| crystal | symmetry | case | method | remark | result |
|---|---|---|---|---|---|
| [Fe(CN)₅(H₂O)]3- in aqueous media | - | octahedral, singlet, ligand bound by 5 C; ligand, in any protonation state: cyanide | B3LYP-D4/C-PCM with 12 explicit outer waters | a species may have a lower form | average Fe–C(ligand) bond length 1.928 Å; ⟨r(Fe–OH2)⟩ 2.159 Å; nHB donated to outer-shell waters 2; nHB accepted from outer-shell waters 12 |
| α-Al2O3 | R-3c | Zr on Al's site, in its lowest form at each charge | HSE06 | not checked against measurements | minimum eigenvalue of the elastic dipole tensor P(q = +1), electron chemical potential at the VBM (positive for a defect that expands the host) 15.5 eV; intermediate principal value of the elastic dipole tensor (positive = expansive) for charge state +1, Fermi level at the VBM 15.5 eV; elastic dipole tensor, max. principal value (q = +1, EF at VBM, > 0 for expansion) 18.8 eV |
| the transition state of the gas-phase oxidative addition MoCp(CO)(NO) + NH3 → MoH(NH2)Cp(CO)(NO) | - | singlet path | ωB97X-D3(BJ) | - | length of the breaking N–H bond 1.59 Å; MBO(N–H) for the breaking bond 0.30; bond-forming Mo···N distance 2.16 Å; Mayer bond order (MBO) of the Mo–N bond being formed 0.65; bond-forming Mo···H distance 1.71 Å; Mayer bond order (MBO) of the Mo–H bond being formed 0.51 |
| amorphous In-Ga-Zn-O (In:Ga:Zn = 2:1:3) | - | In atom (neighbours O at 2.11, 2.19, 2.22, 2.23, 2.24 and 2.35 Å; nearest metal Ga at 3.00 Å; 6.24 Å from the defect) at an O vacancy holding one H (charge 0; as H on metal; the missing O was bonded to 3 In and 1 Zn; nearest metals In at 2.0 Å, In at 2.1 Å, Zn at 2.4 Å, Zn at 3.2 Å and Zn at 3.2 Å) | HSE06 on r2SCAN geometries | a learned potential made the glass; it may ionize in a larger cell; this form is never the stable one in HSE06 | s-channel spin population in the atom's projector augmented-wave sphere 0.002 electrons; α minus β p-electron population in the atom's PAW sphere 0.000 electrons; d-orbital spin population in the atom's PAW sphere 0.000 electrons |
| Gd-doped, O-deficient tetragonal Hf₀.₅Zr₀.₅O₂ (P42/nmc) with Gd on 6.25% of cation sites and compensating vacancies on 1.56% of O sites | - | in-plane lattice fixed to the polar phase's (111) plane at -3% biaxial strain, most stable orientation of this phase, one Hf₁₅Zr₁₅Gd₂O₆₃ special quasirandom structure | HSE06 on r2SCAN+rVV10 geometries | not checked against measurements; the tetragonal cell is distorted, and is tetragonal only on average; 4f levels left out | top of the occupied states relative to that of the polar orthorhombic Pca2_1 film, anion-aligned -0.04 eV; anion-aligned conduction band edge, with the polar Pca21 film's conduction band edge as zero 0.83 eV |
| β-Si₃N₄(0001) slab terminated by 6.0 NH₂ and 6.0 NH per square nanometer of surface | - | Ga atom (bonded to 3 C, and to N of the surface) of intact adsorbed GaMe3, adsorbate coverage of 0.67 per nm² | r2SCAN ΔSCF on r2SCAN+rVV10 geometries | not checked against measurements | Ga 2p3/2 XPS chemical shift vs. Ga bonded to 3 C in gas-phase TMGa -3.12 eV; initial-state part of the Ga 2p3/2 shift (relative to Ga bonded to 3 C in gaseous GaMe3) -1.97 eV; final-state (screening) part of the Ga 2p3/2 shift (relative to Ga bonded to 3 C in gaseous GaMe3) -1.15 eV |
| gas-phase dissociative electron attachment e⁻ + InH2(NHtBu) → InH(NHtBu) + H⁻ | - | - | CCSD(T)//ωB97X-D3(BJ) | not checked against measurements | Eth (thermochemical, 0 K) 2.34 eV |
| the aqueous cleavage of the Si-O bond of Si(OSiH3)2F-OSiH3 (a cluster model of SiO2) by water (helped by H2PO4⁻) | - | 3 further explicit waters, etchant at 1 mol/L, associative path | LC-ωPBE-D3(BJ)/SMD//B3LYP-D4 | this method missed its lab check | G(TS4) − G(separated reactants) for Si-O cleavage at 25 °C 53.8 kJ/mol; ΔG(separated reactants → product complex) at 25 °C 26.9 kJ/mol |
| cyclo[C(C)CHCHCHCH](ads) + O(ads) → cyclo[C(C)CCHCHCH](ads) + OH(ads) on Ir(111) | - | - | harmonic transition-state theory on r2SCAN+rVV10//rev-vdW-DF2 | the same calculation in rev-vdW-DF2 missed its lab check on barriers | log10 of the forward rate constant in s⁻¹ at 200 °C, per site at unit coverages -4.8; log10 of the forward rate constant in s⁻¹ at 300 °C, per site at unit coverages -1.5; log10 of the forward rate constant in s⁻¹ at 400 °C, per site at unit coverages 0.9; log10 of the site-normalized backward rate constant in s⁻¹ at unit coverages, 300 °C 3.1 |
| amorphous In-Ga-Zn-O (In:Ga:Zn = 3:1:2) | - | O atom (bonded to 3 In and 1 Zn; 3.60 Å from the defect) at an O vacancy (charge 0; the missing O was bonded to 2 In and 1 Ga; nearest metals In at 1.7 Å, In at 1.9 Å, Ga at 2.3 Å, In at 3.3 Å and In at 3.7 Å) | HSE06 on r2SCAN geometries | such values missed their lab check; a learned potential made the glass; it may ionize in a larger cell | nuclear quadrupole coupling constant C_Q of ¹⁷O 3.76 MHz |
| polar orthorhombic (Pca21) Hf0.5Zr0.5O2 with Si on 6.25% of the cation sites | - | (001) film at -3% biaxial strain, one quasi-random Hf15Zr15Si2O64 cell, lowest unconstrained path found for polarization reversal in 32 formula units | HSE06 on r2SCAN+rVV10 geometries | - | computed energy gap (at the transition state) 5.5 eV |
| self-trapped holes (a peroxide at charge +2) in amorphous Ga2O3 | - | on atoms within a few Å of an O site at the top of the valence band, originally bonded to Ga at 1.81 Å, Ga at 1.90 Å, Ga at 1.94 Å, Fermi level at the conduction band minimum, against the perfect film | HISS | a learned potential made the glass; not checked against measurements, and a related check on crystals missed; one site in one model; includes a lasting rearrangement of the glass | formation energy of the defect in the +2 charge state 6.36 eV |
| hydrogenated amorphous silicon carbonitride (SiCN:H) with 21% H (modelled as Si46N32C26H28) | - | one NH3 molecule, at one cell's lowest site, centred 0.4 Å from the nearest atom of the undisturbed glass, closest contact N to Si 1.86 Å | r2SCAN on r2SCAN+rVV10 geometries | not checked against measurements; the glass is a bond-switching model; bonds of the glass change; for the intact gas, which may also react with the glass; counted from a lower form of the glass | solution energy (relative to the free gas, negative if bound) -1.55 eV |
| low-density non-crystalline InGaZnO₄ (mass density 4.75 g/cm³) | - | O atom (bonded to 2 Ga and 1 Zn at 1.82 to 2.10 Å), quenched structure 4, no defects | r2SCAN with semicore states | such values missed their lab check; a learned potential made the glass | nuclear quadrupole coupling constant C_Q of ¹⁷O 5.41 MHz |
| gaseous TiCl3(OiPr) | - | name: trichloro(isopropoxo)titanium | binary-encounter-Bethe (BEB) theory on Hartree-Fock orbitals with an ωB97M-V threshold | not checked against measurements; Hartree-Fock's electronic state may differ from DFT's | total electron impact ionisation cross-section at 100 eV 20.0 Å²; total electron impact ionisation cross-section at 200 eV 16.1 Å²; total electron impact ionisation cross-section at 500 eV 9.51 Å²; total electron impact ionisation cross-section at 1000 eV 5.78 Å² |
| gaseous CoCl | - | name: cobalt monochloride | ωB97M-V without VV10//ωB97X-D3(BJ) | not checked against measurements | orientationally averaged static electronic polarizability 7.02 Å3 |
| gaseous InCl3(py) | - | name: trichloro(pyridine)indium | binary-encounter-Bethe (BEB) theory on Hartree-Fock orbitals with an ωB97M-V threshold | not checked against measurements | maximum total electron-impact ionization cross section 23.4 Å²; peak position of the electron-impact ionization cross section 76 eV |
| cobalt–silver neutral-atom pair in isolation | - | energies in the center-of-mass system, collision at zero impact parameter, lowest state found | scalar-relativistic CCSD(T) | not checked against measurements; less sure, as one determinant describes the pair poorly | r_min at 30 eV 1.337 Å; r_min at 100 eV 1.064 Å |
| amorphous Al₂O₃ film with TaN(001) top and bottom electrodes and 4.8 × 10¹⁴ cm⁻² of extra oxygen | - | O atom (bonded to 1 Al at 1.73 Å and 1 Ta at 1.85 Å with an angle of 129°; 1.9 Å into the amorphous Al2O3 from the electrode's outer plane) in a stack | LAK ΔSCF on r2SCAN geometries | atoms' shifts narrowly missed their lab check; one small model of the interface; the stack has a lower, rebuilt form; the oxide's binding energies are probably too high | Fermi-level-referenced O 1s binding energy (calibrated with one measured line) 530.57 eV |
| gallium arsenide GaAs | - | - | PBEsol (partly with r2SCAN force constants) + 3- and 4-phonon and isotope scattering | not checked against measurements | mode-averaged phonon scattering rate at 300 K for a frequency of 0.5 THz 1.9 ns⁻¹; mode-averaged phonon scattering rate at 300 K for a frequency of 1 THz 5.0 ns⁻¹; mode-averaged phonon scattering rate at 300 K for a frequency of 1.5 THz 11 ns⁻¹; mode-averaged phonon scattering rate at 300 K for a frequency of 2 THz 45 ns⁻¹; mode-averaged phonon scattering rate at 300 K for a frequency of 3 THz 70 ns⁻¹; mode-averaged phonon scattering rate at 300 K for a frequency of 4 THz 130 ns⁻¹ |
| the aqueous equilibrium [VOF3(OH)(H2O)]⁻ ⇌ [VO2F3]²⁻ + H2O + H⁺ | - | - | r2SCAN-D4/SMD//B3LYP-D4 with no outer waters and a literature proton hydration energy | the same calculation in ωB97M-V/SMD missed its lab check; the method's mean absolute error on like measurements is 4.0 log units | negative base-10 logarithm of the acid dissociation constant at 25 °C 6.8 |
| bilayer of H-WSTe (Te-W-S from the bottom) on MoSe2 in AbA BcB stacking | - | site letters run upward, cations lowercase and anions uppercase, layers constrained to equal in-plane lattice constants | rev-vdW-DF2 | not checked against measurements | computed energy gap 0.6 eV |
| fluorinated anatase TiO₂(101) surface bearing 10.3 F per nm² | - | ligand transfer F* + SiCl2(CH3)2 → Cl* + SiFCl(CH3)2, which hands Cl to a top Ti atom (originally bonded to 4 O and 2 F), periodic surface cell, 1.16 nm² in area | r2SCAN+rVV10 | not checked against measurements; includes a rearrangement after desorption | E_des(product) -0.38 eV |
| amorphous In-Zn-O with In:Zn = 2:1 | - | O atom (bonded to 3 In and 1 Zn; to 2 In and 2 Zn without the defect; 2.52 Å from the defect) at an O vacancy holding one H (charge -1; as H on metal; the missing O was bonded to 3 In and 1 Zn; nearest metals In at 1.8 Å, In at 2.0 Å, Zn at 2.1 Å, In at 3.2 Å and In at 3.4 Å) | r2SCAN | not checked against measurements; a learned potential made the glass; it may ionize in a larger cell; metals trap two of the electrons, and in HSE06 such forms are almost never as stable as charge +1; includes a lasting rearrangement of the glass; without the cell's charged background, about 0.2 eV higher per unit of positive charge; with the core hole its sign may differ | O 1s XPS binding energy shift (initial-state approximation) referenced to the mean of all O sites in the defect-free film -0.08 eV; initial-state chemical shift of the O 1s XPS binding energy from the same atom's defect-free value 0.10 eV |